compound, space group, method, result
Al2 Ca1 La1, Amm2, r2SCAN, average QTAIM charge of Ca 1.34 e; average QTAIM charge of La 1.20 e; average QTAIM charge of Al -1.27 e
Ba3 Ga1 O9 Sb2, P-3m1, r2SCAN, interband contribution to ε2 at 3 eV 0.20; interband contribution to ε2 at 5 eV 1.4
La2 Rh2 Sn3, C2/m, r2SCAN, nearest-neighbour Rh–Sn distance 2.71 angstrom; nearest-neighbour La–Rh distance 3.05 angstrom
Hf1 Ni1 P1, P63/mmc, r2SCAN, average QTAIM charge of Hf 1.80 e; average QTAIM charge of Ni -0.64 e; average QTAIM charge of P -1.16 e
Ag2 La3 Si4 Zn2, Immm, r2SCAN, elastic shear modulus 59.4 GPa; modulus of elasticity in tension 144 GPa; Poisson's ratio 0.22; D_calc 6.23 g/cm3; bulk modulus (K) 84.4 GPa; universal anisotropy 0.10
Br6 Sb1 Y1, C2, r2SCAN+rVV10, mean atoms-in-molecules (AIM) basin volume for Y 14.7 Å³; mean atoms-in-molecules (AIM) basin volume for Sb 20.1 Å³; mean atoms-in-molecules (AIM) basin volume for Br 39.1 Å³
Ag3 In1, I4/mmm, r2SCAN, Ag 4d orbital occupancy per atom 9.8; DOS-weighted average of E − EF over occupied Ag 4d states -5.13 eV; In 5s orbital occupancy per atom 1.4; DOS-weighted average of E − EF over occupied In 5s states -5.99 eV; In 5p orbital occupancy per atom 2.6; DOS-weighted average of E − EF over occupied In 5p states -3.33 eV
Ag1 H4 K3, Imm2, r2SCAN, electronic band gap at the r2SCAN level without SOC 2.56 eV
C18H32CuN2O16, P-1, r2SCAN+rVV10, heat of formation -0.64 eV/atom
Al1 Sn1 Ti6, P-6m2, r2SCAN, interband contribution to ε2 at 3 eV 14; interband contribution to ε2 at 5 eV 7.6
Au1 I4 Ir1, C2/c, r2SCAN+rVV10, Au 5d orbital occupancy per atom 9.7; occupied Au 5d band centre relative to the VBM -2.83 eV; Ir 5d orbital occupancy per atom 7.9; occupied Ir 5d band centre relative to the VBM -2.28 eV; I 5p orbital occupancy per atom 5.1; occupied I 5p band centre relative to the VBM -2.72 eV
Ca2ZrVO6, P21/c, r2SCAN+U, Zr NQCC (absolute value) 26.8 MHz; maximum zirconium nuclear quadrupole resonance (NQR) frequency 7.96 MHz; Vzz at the V nucleus 7.55 ×10²¹ V/m²; EFG asymmetry parameter η at the V site 0.10; V NQCC (absolute value) 9.50 MHz; maximum vanadium nuclear quadrupole resonance (NQR) frequency 2.03 MHz